First-principles data

Crystal & System & Theory & Remark & Fermi-contact hyperfine coupling a for silicon-29 [MHz] & ²⁹Si anisotropic HFCC A$_{aniso}$ (A∥ = A$_{iso}$ + 2A_aniso) [MHz] \\
\hline
beta-trisilicon tetranitride & Ir at an interstitial site, charge 0, spin 1/2, about C1 symmetry, nucleus: Si with 4 N at 1.72 to 1.77 Å, 2.69 Å from the atom with the most spin & DD-PBE0 on HSE06 geometries & the isotropic part lacks core polarization & 2.16 & -0.32 \\